Zr2Nb2Pt in I4/mmm by r²SCAN -> average Bader charge of Zr 1.22 e, average Bader charge of Nb -0.30 e, average Bader charge of Pt -1.84 e
NdNi4Cd in F-43m by r²SCAN -> average QTAIM atomic volume of Nd 17.0 Å³, average QTAIM atomic volume of Ni 13.5 Å³, average QTAIM atomic volume of Cd 17.2 Å³
Sc3Au in Immm by r²SCAN -> DOS at the Fermi level 0.71 per eV per atom
Ni5Zn4 in I4/mmm by r²SCAN -> hyperbolic bandwidth 0.00 eV, mean interband ε″ (800–2500 nm) 62
Zn7Al in P-6m2 by r²SCAN -> Im ε_inter at ħω = 0.5 eV 52, Im ε_inter at ħω = 0.75 eV 13, Im ε_inter at ħω = 1 eV 8.2, Im ε_inter at ħω = 1.25 eV 28, Im ε_inter at ħω = 1.5 eV 64, Im ε_inter at ħω = 2 eV 57
SmPt3B in P4mm, #99 by r²SCAN -> nearest-neighbour bond length d(Pt–B) 2.08 Å, nearest-neighbour bond length d(Sm–Pt) 2.89 Å
CrRuO4 in Cmmm by r2SCAN+U -> on-site magnetic moment m_Cr 2.11 μ_B, on-site magnetic moment m_Ru -1.24 μ_B
MgNiFeO(PO4)2 in Pnma by r2SCAN+U -> electron effective mass 4.20 m_0